At the SevenNet-0 (machine-learned potential) level, BeHg3Te4 (I-42m) shows an incompressibility of 35 GPa.
According to GGA-PBEsol, Mn4SiC2As (P-6m2, no. 187) (remark: not the ground state) has an incompressibility of 193 GPa.
At the BEEF-vdW level, Cs2NaGaBr6 (Fm-3m, no. 225) shows an incompressibility of 16 GPa.
At the vdW-DF-cx level, CdLi2SiTe4 (I-42m) shows an incompressibility of 29 GPa.
According to r²SCAN, Sr2AgMg (P2_1/m, no. 11) has an incompressibility of 23 GPa.
According to GGA-PBEsol, HfGeN2O (I4mm) has an incompressibility of 149 GPa.
According to PET-OMat-S (machine-learned potential), ZrNi2As2 (I4/mmm, no. 139) has an incompressibility of 141 GPa.
According to GGA-PBEsol, SrMg2PbTe4 (P2/m, no. 10) has an incompressibility of 45 GPa.
At the GGA-PBEsol level, Y5N (R-3m, no. 166) shows an incompressibility of 56 GPa.
At the HSE level, Y3Ru2In (P4/mmm, no. 123) shows an incompressibility of 92 GPa.
According to GGA-PBEsol, SrCu3Al2 (P6/mmm, no. 191) has an incompressibility of 83 GPa.
At the SevenNet-l3i5+D3(BJ) (machine-learned potential) level, gallium arsenate (C222_1, no. 20) shows an incompressibility of 21 GPa.